With r2SCAN+rVV10, we obtain for Rh on the Ge site (Rh(Ge)) in α-GeTe (remark: the spin is unsure; a lower state may be missing; this charge state isn't settled) a local moment on the Rh atom (charge 0, in its PAW sphere) of 0.51 μB.

With r²SCAN, we obtain for Rh on Zr's site in ZrO2 in P42/nmc (remark: the spin is unsure) a local moment on the Rh atom (charge 0, in its PAW sphere) of 0.72 μB.